Computed values

We ran HSE06 on a nearest-neighbor B_Si–C_O pair in quartz (silica) (P3_221, #154) (charge 0, spin 1/2, about C1 symmetry, nucleus: O with 2 Si at 1.61 to 1.63 Å, 2.93 Å from the atom with the most spin) and found that its ¹⁷O A-tensor eigenvalue of smallest magnitude is -8.41 MHz, its ¹⁷O principal hyperfine coupling constant (middle by magnitude) is -8.60 MHz, its ¹⁷O principal hyperfine coupling constant (largest in magnitude) is -13.6 MHz and its core-polarization contribution to the ¹⁷O isotropic hyperfine coupling constant is 1.00 MHz.